Calculated properties

monoclinic Hf2SnGeO8 (space group C2/m); PBEsol; average Sn-site bond length (8 nearest neighbors) 2.233 Å
monoclinic Pd2CoNiSn2Si2 (space group Pm); PBEsol; average Sn-site bond length (8 nearest neighbors) 2.712 Å
monoclinic Sn4S3Te5 (space group Pm); r2SCAN+D3(BJ); average Sn-site bond length (8 nearest neighbors) 3.088 Å